Calculated properties

Cm2SeCl4 (space group C2/c) | HSE06 | calculated bandgap: 4.2 eV
Ba3Au2Al9 (space group Immm) | r2SCAN | reflectance trough wavelength: 720 nm | reflectivity at the dip: 53 %
Y2Ni3AgGe4 (space group P-4m2) | r2SCAN | volume per atom: 17 Å³/atom
Ca5V3O13 (space group P6_3/m) | r2SCAN | m_e* along c: 4.3 mₑ
BaSrAg2O4 (space group I4/mmm) | r2SCAN | main component V_zz of the EFG tensor at Ag: 11.3 ×10²¹ V/m² | electric field gradient asymmetry η at the silver nucleus: 0.00 | main component V_zz of the EFG tensor at Ba: -5.28 ×10²¹ V/m² | electric field gradient asymmetry η at the barium nucleus: 0.00 | Ba NQCC (absolute value): 30.1 MHz | maximum barium nuclear quadrupole resonance (NQR) frequency: 15.1 MHz
Na3TiCl6 (space group P21/c) | r2SCAN+U | m_e*: 7.80 mₑ
Gd3Lu13O24 (space group C2) | r2SCAN | avg. Bader charge (Gd): 2.11 e | avg. Bader charge (Lu): 2.18 e | avg. Bader charge (O): -1.45 e
SrTaO2N (space group Cc) | r2SCAN | m_e* at 2° from the (100) plane normal: 0.42 mₑ | electron effective mass in a direction tilted 2 degrees from the c axis: 0.60 mₑ | effective electron mass in the b direction: 0.90 mₑ
ZnMoF6 (space group C2/m) | r2SCAN+U+rVV10 shifted to the HSE06 gap | refractive index along the b axis at 589 nm: 1.60 | refractive index (589 nm, 36° from c): 1.68 | refractive index for 589 nm light polarised at an angle of 49° to the a-axis: 1.70
AuNp(PO4)2 (space group P-1) | r2SCAN+U | main component V_zz of the EFG tensor at P: -3.07 ×10²¹ V/m² | electric field gradient asymmetry η at the phosphorus nucleus: 0.35
Sc3Ni2Au (space group P4/mmm) | r2SCAN | single-crystal elastic constant C11: 173 GPa | single-crystal elastic constant C12: 82.3 GPa | single-crystal elastic constant C13: 90.8 GPa | single-crystal elastic constant C33: 172 GPa | single-crystal elastic constant C44: 43.6 GPa | single-crystal elastic constant C66: 45.4 GPa
Ag4InGa2 (space group Cmmm) | r2SCAN | imaginary part of the interband dielectric function at 0.5 eV: 61 | imaginary part of the interband dielectric function at 0.75 eV: 40 | imaginary part of the interband dielectric function at 1 eV: 34 | imaginary part of the interband dielectric function at 1.25 eV: 36 | imaginary part of the interband dielectric function at 1.5 eV: 27 | imaginary part of the interband dielectric function at 2 eV: 18